Computed values

formula & space group & method & remark & formation energy [eV/atom] \\
\hline
Al8Te3Se3S2 & Pm, no. 6 & PET-OMAD-S+D3(BJ) (machine-learned potential) & - & -0.49 \\
SnSi5C3Ge3 & Pm, no. 6 & r2SCAN & doubtful: it includes the strain energy of another functional's geometry & 0.34 \\
ReVS2Se2 & P-6m2, no. 187 & PET-OMat-S (machine-learned potential) & doubtful: it includes the strain energy of another functional's geometry & -0.48 \\
In3P2As & P3m1, no. 156 & PBE & - & -0.23 \\